formula & space group & system & theory & remark & average Sb-site bond length (4 nearest neighbors) [Å] \\
\hline
manganese antimonide (MnSb4) & C2/m & - & GGA-PBEsol & - & 2.792 \\
indium gallium aluminum antimonide (InGa2AlSb4) & Pm & - & GGA-PBE & - & 2.737 \\
B4 N3 Sb1 & Cm & - & r²SCAN & - & 2.438 \\
Ga7AlSb3As5 & Cm & - & GGA-PBEsol & - & 2.604 \\
indium gallium aluminum antimonide (In3Ga4AlSb8) & Pm & - & GGA-PBE & - & 2.762 \\
InGaSbAs & Cm & - & GGA-PBEsol & - & 2.684 \\
Cs1 H2 O4 Sb1 & P2_1 & keeping the CsH2PO4 lattice & GGA-PBE & doubtful & 1.904 \\
NiSbS3 & C2/m & - & rev-vdW-DF2 & - & 2.686 \\